Calculated properties

Within DFT-HSE06, an Ir atom occupying an Al lattice site (IrAl) in wurtzite AlN (space group P6₃mc, hexagonal) (charge +1, spin 1/2, about C1 symmetry, nucleus: Al with 4 N at 1.87 to 1.88 Å, 3.25 Å from the atom with the most spin) (remark: the isotropic part lacks core polarization) is found to have a smallest-magnitude principal value of the ²⁷Al hyperfine tensor of 15.6 MHz, an aluminum-27 A-tensor principal value ranked second by magnitude of 16.0 MHz and a largest-magnitude principal component of A(²⁷Al) of 22.0 MHz.